Simulation summary

We ran rSCAN on InAl₆P₅As₂ [Imm2] (remark: doubtful: it includes the strain energy of another functional's geometry) and found that its E_form is -0.67 eV atom⁻¹.
When ZnSiCS [R3m] is calculated with PBEsol+D3(BJ) (remark: doubtful: it includes the strain energy of another functional's geometry), the E_form is -0.21 eV atom⁻¹.
When an ultrathin sheet of WSSe [P3m1] (layer count 1) is calculated with PBEsol (remark: doubtful: it includes the strain energy of another functional's geometry), the E_form is -0.73 eV atom⁻¹.
When GaAlO₃ [Cm] is calculated with MACE-MPA-0 (machine-learned potential), the E_form is -2.57 eV atom⁻¹.
When an ultrathin sheet of 2H-niobium disulphide (layer count 1) is calculated with MACE-MPA-0 (machine-learned potential) (remark: doubtful: it includes the strain energy of another functional's geometry), the E_form is -1.02 eV atom⁻¹.
We ran MACE-MPA-0 (machine-learned potential) on GaB₅Sb₂As₄ [Cm] and found that its E_form is 0.20 eV atom⁻¹.
When SiGe [Amm2] is calculated with r2SCAN (remark: doubtful: it includes the strain energy of another functional's geometry), the E_form is 0.02 eV atom⁻¹.
We ran PBEsol on In₃GaN₂As₂ [Fmm2] and found that its E_form is 0.03 eV atom⁻¹.
We ran LDA on Mg₂Cd₂CaZnO₆ [Cm] (remark: doubtful: it includes the strain energy of another functional's geometry) and found that its E_form is -2.03 eV atom⁻¹.
When Pt3ZnO6 [Cmmm] is calculated with WC (remark: doubtful: it includes the strain energy of another functional's geometry), the E_form is -0.91 eV atom⁻¹.
When Ge₃Si₃N₈ [Pm] is calculated with PBE+D2 (remark: doubtful: it includes the strain energy of another functional's geometry), the E_form is -0.65 eV atom⁻¹.
When Pb₃ZrTi₂O₉ [Pm] is calculated with rSCAN (remark: doubtful: it includes the strain energy of another functional's geometry), the E_form is -2.64 eV atom⁻¹.
When K₃AgCr₂O₈ [P-3m1] is calculated with r2SCAN (remark: doubtful: it includes the strain energy of another functional's geometry), the E_form is -1.88 eV atom⁻¹.
When Co₄SbAs₃S₄ [R3] is calculated with PBE (remark: doubtful: it includes the strain energy of another functional's geometry), the E_form is -0.40 eV atom⁻¹.
We ran PET-MAD-S 1.6 (machine-learned potential) on NbMoWReS8 [Pmm2] (remark: doubtful: it includes the strain energy of another functional's geometry) and found that its E_form is -0.90 eV atom⁻¹.
We ran r2SCAN on GaAl₂AsSb₂ [Imm2] and found that its E_form is -0.32 eV atom⁻¹.
We ran PBE on wurtzite ZnO [P63mc] (remark: doubtful: it includes the strain energy of another functional's geometry) and found that its E_form is -1.41 eV atom⁻¹. As measured, ZnO (P63mc) has a formation enthalpy of -348.3 kJ/mol (zincite, 298 K).
We ran PBEsol on SnSiO₄ [P2] and found that its E_form is -2.10 eV atom⁻¹.
We ran PBE+D3(BJ) on an ultrathin sheet of HfZrTi₂Se₈ [P2/m] (layer count 1) and found that its E_form is -1.09 eV atom⁻¹.
When MnW₃Co₂Ni₂ [Fmm2] is calculated with MACE-MPA-0 (machine-learned potential), the E_form is 0.01 eV atom⁻¹.
When VW₂Si₆ [Fmmm] is calculated with SevenNet-0 (machine-learned potential), the E_form is -0.44 eV atom⁻¹.
When an ultrathin sheet of Cr₂Si₂TeS₅ is calculated with PBE (remark: not the ground state), the E_form is -0.53 eV atom⁻¹.
We ran rSCAN on SiSn [Pmma] (remark: doubtful: it includes the strain energy of another functional's geometry) and found that its E_form is 0.16 eV atom⁻¹.
When Co₆Ni₂SiGe₃ [Pm] is calculated with r2SCAN, the E_form is -0.16 eV atom⁻¹.